Simulation summary

formula, symmetry, case, method, remark, result
Cu2O(100) with 5.6 bridging OH per nm² (a model of copper's native oxide), -, "reaction O-H* + Ru(EtCp)(dmpd) → O-Ru(dmpd)* + EtCpH (Ru(EtCp)(dmpd) = (2,4-dimethylpentadienyl)(ethylcyclopentadienyl)ruthenium), 1.43 nm² cell, gas at 10 Pa", transition-state theory on rev-vdW-DF2//r2SCAN+rVV10, this method missed its lab check on sticking probabilities; a higher saddle may lie on the way; crowded by its periodic images; with estimated vibrations, log10 of the rate constant of the reaction from the adsorbed state in s⁻¹ (250 °C) -5.2
"aqueous Si(OH)3-NHCH3 + HF2⁻ reaction (Si–N cleavage, SiCN cluster model)", -, "3 additional explicit water molecules, 1 M etchant, associative mechanism", PBE0-D3(BJ)/SMD//B3LYP-D4, this method missed its lab check; the change with temperature is unreliable; ωB97M-V's Si-N barriers are far below those from measured etch rates, "log10 of the Eyring rate per bond in s⁻¹ (80 °C, 1 mol/L of etchant) 7.4"
NH2/NH-terminated β-Si3N4(0001) with 6.0 NH2 nm⁻² and 6.0 NH nm⁻², -, "surface N atom (bonded to H and Si, and to Hf of the adsorbate; accepting an H bond from N; 0.1 Å above the adsorbate-free surface's top heavy atom) beside the adsorbed product of the step N-Hf(NEtMe)3* + N2H4 → N-Hf(NEtMe)2(NHNH2)* + HNEtMe (earlier: Hf(NEtMe)4 binds at N-H and loses NEtMe as HNEtMe), surface concentration Γ = 0.67 nm⁻²", PBEsol ΔSCF on r2SCAN+rVV10 geometries, "its lab check passed, but had no case like this; the product may have lower forms", "core-level N 1s binding energy (from the vacuum level of the adsorbate-free surface, calibrated to one measured line) 400.46 eV; core-level N 1s binding-energy shift (relative to the substrate's own line) -0.10 eV"
gas-phase dissociative ionization e⁻ + GeH2(OMe) → GeH2 + OCH3⁺ (rearranged) + 2 e⁻, -, -, CCSD(T)//ωB97X-D3(BJ), not checked against measurements, thermochemical threshold energy at 0 K 9.80 eV
product complex of the gas-phase ligand exchange Ir(acac)(CO)2 + Zn(C2H5)2 → Ir(C2H5)(CO)2 + Zn(C2H5)(acac), -, singlet; acac: acetylacetonate, PW6B95-D3(BJ)//ωB97X-D3(BJ), not checked against measurements, enthalpy at 298 K relative to the separated reactants -48.1 kJ/mol
cubic C, #227, "Al(C), charge 0, spin 1/2, about C3v symmetry, nucleus: C with 4 C at 1.54 Å, 2.73 Å from the atom with the most spin, mean of 3 alike", r2SCAN on HSE06 geometries, in a test radical the isotropic part was over 25% off the all-electron value, isotropic ¹³C hyperfine coupling a -3.07 MHz; axial ¹³C hyperfine coupling b (A∥ = a + 2b) 0.66 MHz
[NiCl(H2O)5]⁺ in aqueous solution, -, "octahedral, S = 1", ωB97M-V/SMD//B3LYP-D4 with no outer waters, -, HOMO energy -9.891 eV; LUMO energy (may be a diffuse state) 0.467 eV; continuum solvation energy -339.9 kJ/mol; dipole moment (about the center of mass) 9.10 D
germanium-alloyed rutile TiO2 containing 1 Ge in place of Ti per 8 formula units, -, "monoclinic Cm structure, (110) film constrained to the RuO2 lattice, directions refer to the ideal rutile cell, taking a ≤ b", r2SCAN+rVV10, not checked against measurements; for one orientation of the dopants; undoped rutile TiO2 comes out much too soft; includes local shifts around the defects, mean polar displacement of Ti along a 0.005 Å; mean polar displacement of Ti along b 0.005 Å; mean polar displacement of Ti along c 0.045 Å
interstitial oxygen just below the tantalum (110) surface, -, "areal oxygen concentration 1.6 nm⁻², lowest-energy configuration with the atom in the first 2.15 Å below the surface", rev-vdW-DF2, -, height of O above the clean surface's top atoms -0.96 Å; distance from O to the nearest Ta 2.03 Å; Bader charge of O -1.36 e
wurtzite-type AlN with erbium substituted on 50% of the cation sites, -, "zero stress, single Al24Er24N48 SQS, homogeneous polarization switching via the nonpolar h-BN-like phase", r2SCAN+rVV10, 4f levels left out, volume per cation site (at the transition state) 26.35 Å³; c/a ratio (at the transition state) 1.285; calculated band gap (at the transition state) 1.54 eV
amorphous In-Ga-Zn oxide (In:Ga:Zn = 10:1:1), -, "Ga atom (bonded to 5 O; 3.67 Å from the defect) at interstitial H (charge -1; as H on metal; nearest metals Zn at 1.8 Å, In at 2.0 Å, In at 2.1 Å, Zn at 3.2 Å and In at 3.3 Å)", LAK on r2SCAN geometries, such values missed their lab check; a learned potential made the glass; usually not the lowest form at this charge, quadrupole coupling C_Q of ⁷¹Ga 6.8 MHz
4-layer stack of InSe in AbbA CaaC AbbA BaaB stacking, -, "stacking sequence read from the bottom up, capital letters denote anions", rev-vdW-DF2 with spin-orbit coupling, not checked against measurements, share of the conduction band minimum on layer 1 from the bottom 24 %; share of the conduction band minimum on layer 2 from the bottom 26 %; share of the conduction band minimum on layer 3 from the bottom 27 %; share of the conduction band minimum on layer 4 from the bottom 23 %
the gas-phase dissociation Mo(CO)2(PH3) → Mo(CO)(PH3) + CO, -, -, CCSD(T)//ωB97X-D3(BJ), not checked against measurements; some of this molecule's thresholds have a large triples correction; a ground state's spin is unsure, bond dissociation energy at 0 K 2.55 eV
HCl-mediated Ga–As bond scission in the GaAs model cluster Ga(OH)2(H2O)-AsH2 in water, -, "adduct-free direct pathway, 1 M etchant as a preformed complex, 3 added explicit waters", ωB97M-V/C-PCM//B3LYP-D4, this method missed its lab check; includes the metal's uptake of water; the metal may hold too few waters, "Gibbs energy of the reactant complex relative to the separated reactants (25 °C) -33.0 kJ/mol; Gibbs energy of the first transition state relative to the separated reactants (H transfer, 25 °C) 35.5 kJ/mol; Gibbs energy of the intermediate relative to the separated reactants (with the bond whole and no new group other than water on the metal, 25 °C) 20.5 kJ/mol; Gibbs energy of the second transition state relative to the separated reactants (Ga-Cl forms and Ga-As breaks, 25 °C) 14.3 kJ/mol; Gibbs energy of the product complex relative to the separated reactants (25 °C) -44.7 kJ/mol"
"the second transition state in the aqueous cleavage of the In-O bond of In(OH)2(H2O)-OZn(OH)(H2O)2 (a cluster model of an oxide of In, Ga, Zn or Sn, such as IGZO or ITO) by H3PO4", -, "3 further explicit waters, etchant at 1 mol/L, a path on which the metal first binds the new group; at this point: H transfer", ωB97M-V/SMD//B3LYP-D4, -, In-O Wiberg bond order (bond to the leaving group) 0.28; intrinsic atomic orbital charge on the central In 1.57 e; intrinsic atomic orbital charge on the leaving O -0.85 e
NH2 on unpassivated InP(110), -, "not dissociated, surface concentration 0.68E14 cm-2", rev-vdW-DF2//r2SCAN+rVV10, the same calculation in r2SCAN+rVV10 missed its lab check, adsorption energy (negative if bound) -1.88 eV
cubic ZnSe, #216, "Zn-site Fe at the (111) ISF, defect charge of +1", DFT-r2SCAN, -, Bader charge of Fe (on the site nearest the fault plane) 1.13 e; distance from Fe to its nearest atom (on the site nearest the fault plane) 2.42 Å; Bader charge of Fe (far from the fault) 1.12 e; distance from Fe to its nearest atom (far from the fault) 2.417 Å
"Mg and Hf co-doped wurtzite AlN (12.5% and 12.5% of cation sites, respectively)", -, "σ = 0, single SQS configuration, Al36Mg6Hf6N48", DFT-HSE06, -, longitudinal sound speed along c at open circuit 8.20 km/s
"Hf0.5Zr0.5O2 (polar orthorhombic, No. 29) doped with Y and Ta on 6.25% and 6.25% of the cation sites respectively", -, "zero external stress, single Hf14Zr14Y2Ta2O64 SQS cell, concerted ferroelectric switching by O migration across the cation layers via Pbcm", DFT (LDA), not checked against measurements, "switching barrier 143.9 meV per formula unit; energy of the reversed state relative to the start, with the dopants left in place 0.0 meV per formula unit; spontaneous polarization (half the charge switched along c) 66.9 μC/cm²"
cubic Ge, #227, "under equibiaxial tensile strain in the (100) plane, relaxed along the normal", DFT-r2SCAN, -, distance between the Ge-Ge neighbours that the load stretches most (at 10% biaxial strain) 2.569 Å; distance between the Ge-Ge neighbours that the load stretches most (at 12% biaxial strain) 2.589 Å; distance between the Ge-Ge neighbours that the load stretches most (at 14% biaxial strain) 2.606 Å; distance between the Ge-Ge neighbours that the load stretches most (at 16% biaxial strain) 2.621 Å; distance between the Ge-Ge neighbours that the load stretches most (at 17.3% biaxial strain) 2.631 Å; distance between the Ge-Ge neighbours that the load stretches most (at 18% biaxial strain) 2.635 Å
amorphous In-Ga-Zn oxide (In:Ga:Zn = 2:1:1), -, "In atom (bonded to 5 O; 3.99 Å from the defect) at interstitial H (charge +1; as a hydroxyl; nearest metals Zn at 2.5 Å, In at 2.6 Å, In at 2.7 Å, In at 2.9 Å and In at 3.2 Å)", DFT-r2SCAN, "not checked against measurements; a learned potential made the glass; without the cell's charged background, about 0.2 eV higher per unit of positive charge; with the core hole its sign may differ", initial-state In 1s binding-energy shift (relative to its element's mean in the defect-free film) 0.11 eV; initial-state In 1s binding-energy shift (relative to the same atom without the defect) 0.01 eV
single molybdenum adatom on the (321) surface of body-centered cubic molybdenum, -, unreconstructed, PBEsol + transition-state theory with r2SCAN vibrations, the same calculation in r2SCAN missed its lab check, log10 of the defect's own diffusion coefficient in cm²/s at 300 °C (across [-111]) -16.1; log10 of the surface mass-transport diffusivity δD in cm³/s at 100 °C (across [-111]) -39.8; log10 of the surface mass-transport diffusivity δD in cm³/s at 300 °C (across [-111]) -29.0; log10 of the surface mass-transport diffusivity δD in cm³/s at 400 °C (across [-111]) -26.1
reactant complex of the gas-phase reaction Hf(CH3O)3Cp + Si(OH)(NH2)3 → Hf(OSi(NH2)3)(CH3O)3 + CpH, -, singlet; second reactant: a molecular model of a silanol on nitride; surface modeled: silicon nitride, PBE0-D3(BJ)//ωB97X-D3(BJ), not checked against measurements, enthalpy at 298 K relative to the separated reactants -59.0 kJ/mol
gas-phase dissociation SeEt2⁺ → SeEt + C2H5⁺, -, -, ωB97M-V//ωB97X-D3(BJ), not checked against measurements, dissociation energy at 0 K 2.56 eV
a-Ga2O3, -, "O atom (bonded to 3 Ga; 2.84 Å from the defect) at interstitial H (charge -1; as H on metal; nearest metals Ga at 1.6 Å, Ga at 2.1 Å, Ga at 2.8 Å, Ga at 2.8 Å and Ga at 3.5 Å)", DFT-r2SCAN, such values missed their lab check; a learned potential made the glass; usually not the lowest form at this charge, quadrupole coupling C_Q of ¹⁷O 5.08 MHz; field-gradient asymmetry η 0.68
SiI3N(C(CH3)(NCH3))(CH3)* → SiI2N(C(CH3)(NCH3))(CH3)* + I* on the Si-terminated IrSi(011) surface (b < a < c), -, -, harmonic transition-state theory on RPBE//rev-vdW-DF2, "a lower, chelated state may have been missed; the reactant is unbound in this method, so this means little", log10 of the forward rate constant in s⁻¹ (200 °C) 11.4; log10 of the forward rate constant in s⁻¹ (300 °C) 11.6; log10 of the forward rate constant in s⁻¹ (400 °C) 11.7
TMS-functionalized α-cristobalite SiO2(101) with 2.4 O-TMS and 2.4 OH per nm², -, "Ta atom (bonded to 5 Cl, and to O of the surface) of intact adsorbed TaCl5, surface concentration Γ = 0.61 nm⁻²", r2SCAN on r2SCAN+rVV10 geometries, "one of several forms of this termination; less sure, as electrons probably drifted into a level that the hole pulls down", "Bader charge of Ta (with the core hole, counting its charge) 2.25 e; adsorbate's gain of Bader electrons with the core hole (which overstates the charge transfer) 0.23"
gaseous ZnCl2(py), -, name: dichloro(pyridine)zinc, ωB97X-D3(BJ), -, Zn-Cl distance (center to ligand) 2.152 Å; Zn-N distance 2.071 Å; Cl-Zn-Cl angle 145 degrees; Cl-Zn-N angle 108 degrees
single gas-phase pair of neutral Ar atoms, -, "lowest potential curve found, separated-atom asymptote set to zero", scalar-relativistic Hartree-Fock, the same calculation in r2SCAN missed its lab check on noble gases' repulsion below 80 eV, interaction energy (0.15 Å apart) 11309.5 eV; interaction energy (0.2 Å apart) 6502.5 eV; interaction energy (0.25 Å apart) 4154.4 eV; interaction energy (0.3 Å apart) 2871.7 eV; interaction energy (0.35 Å apart) 1983.9 eV; interaction energy (0.4 Å apart) 1411.4 eV
bare (100)-oriented TiN relative to amorphous Si3N4 with surface group densities of 4.3 nm⁻² for NH2 and 4.3 nm⁻² for NH, -, "initial uptake of bis(cyclopentadienyl)ruthenium after the inhibitor pyridine (100 Pa; a full layer wherever it stays), precursor pressure of 10 Pa", transition-state theory on rev-vdW-DF2//r2SCAN+rVV10 (no better than guessing on published processes), "this method missed its lab check on sticking probabilities; first steps on ideal surfaces, not a film's selectivity; one patch of a glass that a learned potential made; the slab has a lower form; this approach missed its lab check on selectivity; uptake on TiN(100) may be too low", log10 of the uptake rate on TiN(100) over that on Si3N4 (150 °C) -21.8; log10 of the uptake rate on TiN(100) over that on Si3N4 (250 °C) -17.5; log10 of the uptake rate on TiN(100) over that on Si3N4 (350 °C) -14.5
"hydroxylated monoclinic HfO2(-111), with 2.3 terminal OH and 2.3 bridging OH per nm², after adsorbing 0.8 HF per nm²", -, 1.31 nm² cell, HSE06//r2SCAN+rVV10, -, shift of the vacuum level from the unmodified surface (against the potential deep in the slab) 0.01 eV
aqueous silicon oxynitride etch step in which water breaks the Si-N bond of the model cluster Si(OSiH3)3-NHSiH3 with the help of H3PO4, -, "3 additional explicit water molecules, 1 M etchant, associative mechanism", B3LYP-D4/C-PCM, this method missed its lab check; ωB97M-V's Si-N barriers are far below those from measured etch rates, Gibbs energy rise at 25 °C (between the two points that set ωB97M-V's barrier) 60.0 kJ/mol